Crystal  Space group  System  Method  Remark  Result
ordered Mg<sub>0.75</sub>Cd<sub>0.125</sub>Zn<sub>0.125</sub>Se  Cmmm, orthorhombic  ε<sub>biax</sub> = -1% in the (100) plane  LDA  doubtful: the gap is so narrow that the bands may be inverted  m<sub>e</sub>* 0.24 m_0
CrMnAl<sub>24</sub>  C2/m, monoclinic  -  PBE  -  maximum local spin moment 0.000 μB
HfZrTi<sub>4</sub>N<sub>6</sub>  C2/m, monoclinic  [001] axis strained uniaxially by +1.6%  SevenNet-0 (machine-learned potential)  -  V/N 10 Å³ per atom
ordered In<sub>0.5</sub>Ga<sub>0.5</sub>Se  -  isolated sheet, biaxial in-plane strain ε = +2.25%  PBEsol  doubtful  conduction band minimum below the vacuum level 4.7 eV